DFT results

Compound  Case  Method  Remark  Sublimation enthalpy ΔH$_{sub}$ at 298 K [kJ/mol]
solid Mo(dmamp)2(NtBu)2  P-1 molecular solid, 2 f.u. in each primitive cell, hypothetical packing borrowed from the analogous tungsten compound  r2SCAN-D4//rev-vdW-DF2  the same calculation in rev-vdW-DF2 missed its lab check on differences between like compounds  109.1